Within r2SCAN meta-GGA, WTaTe4 in P-6m2 is found to have an electronic density of states near the Fermi level (within about 0.2 eV) of 0.473 states/eV per atom.
ordered K<sub>3</sub>Ta<sub>0.5</sub>Nb<sub>0.5</sub>O<sub>8</sub> in C2 was studied in GGA-PBE (remark: doubtful), where its reciprocal of the direction-averaged inverse hole effective mass equals 4.243 m_e.
Within PET-OMat-S (machine-learned potential), Ga3AlAsP2Sb in Amm2 is found to have a bulk elastic modulus of 63 GPa.
In the lab, unstrained AgAsS2 (phase not stated) shows a smallest direct gap of 2.14 eV (293 K, photoconductivity spectral maximum). AgAsS<sub>2</sub> in R-3 (-2% biaxial strain in the (0001) plane) was studied in PBE+D4, where its computed min. direct gap equals 1.173 eV.
ordered W<sub>0.75</sub>Mo<sub>0.25</sub>Te<sub>2</sub> in P-6m2 was studied in r2SCAN+rVV10, where its computed bandgap equals 0.8 eV.
When BaTiO3 (P4mm) is measured, the band gap is 3.3 eV (n-type). BaTiO3 in Amm2 was studied in HSE06 hybrid DFT, where its computed bandgap equals 3.5 eV.
Ba<sub>2</sub>HfO<sub>6</sub>Pb in P4/mmm was studied in MACE-MPA-0 (machine-learned potential), where its atomic volume equals 16 A^3/atom.
Within PBE+D3(BJ), WMoS4 in C2/m (at 6 GPa) is found to have a first-shell W bond distance (max.) of 2.388 angstrom and a volume change of -7.806 %.
Within PW91, MgCu2-type Al<sub>2</sub>Sr in Fd-3m is found to have a lowest zone-center optical phonon frequency (negative if imaginary) of 127.8 cm^-1.
LiNbO2 in P63/mmc was studied in GGA-PBE, where its static k value equals 16.
In experiments on AgInTe2 (I-42d), the formation enthalpy is -123 kJ/mol. Within PET-MAD-S 1.6 (machine-learned potential), silver indium telluride (AgInTe<sub>2</sub>) in P4/mmm is found to have a ΔH<sub>f</sub> of -0.2 eV per atom.
Experiment gives unstrained CsBr (CsCl type, Pm-3m) a band gap of 7.3 eV (mostly low-temperature values). Within GGA-PBEsol, CsCl-type cesium bromide in Pm-3m (-1.2% biaxial strain in the (110) plane) is found to have a computed bandgap of 4.5 eV.
ordered PbSe<sub>0.5</sub>Te<sub>0.5</sub> in Cm was studied in GGA-PBEsol, where its E − E(C2/m ordering) equals -8.438 meV atom⁻¹.
Within HSE06@PBE, AlGaN2 in C2/m is found to have a computed min. direct gap of 3.222 eV.
Co<sub>3</sub>IrSi<sub>4</sub> in R3 (+2% uniaxial strain along [0001]) was studied in r2SCAN meta-GGA, where its strain-induced change in total energy equals 4.434 meV atom⁻¹ and its uniaxial stress (+ tensile, − compressive) equals 6.133 GPa.
Within GGA-PBEsol, ordered Hf<sub>0.5</sub>Zr<sub>0.5</sub>GeO<sub>4</sub> in I-4 (+0.75% biaxial strain in the (001) plane) is found to have a unit-cell parameter a of 4.896 angstrom, a c-axis lattice parameter of 10.44 angstrom, a mass density of 7.205 g/cm^3, an average nearest-neighbor distance of 1.846 angstrom, a d<sub>min</sub>(Hf–first shell) of 2.139 angstrom and a first-shell Hf bond distance (max.) of 2.242 angstrom.